DFT results

r²SCAN + T-matrix and Boltzmann transport gives Mn at the Ga position (Mn(Ga)) in ZnInGaO4 (space group R3m) (ordered host lattice, charge-neutral defect with 4 unpaired electron spins, N_defect = 1 x 10^20 cm^-3) (remark: this method missed its lab check; leaves out scattering by the defect's spin or reorientation; the real, disordered material conducts heat much less well) a 300 K lattice thermal conductivity k_⊥c of 26.4 W m-1 K-1 and a phonon thermal conductivity parallel to the c-axis at T = 300 K of 17.0 W m-1 K-1.